With HSEsol, we obtain for the (112̄0) face of Pd₂AsTe (P6̄m2, No. 187) (d_slab = 7.9 Å) a vacuum work function of 5.0 eV. Calculations on SrCaZn2Sn2 (P3m1) with TASK yield a N(E) within ~0.2 eV of EF of 0.060 states/eV per atom.